- V2O5 (Fdd2): r2SCAN stabilization energy due to electron self-trapping 0.34 eV, self-trapped electron level depth 0.76 eV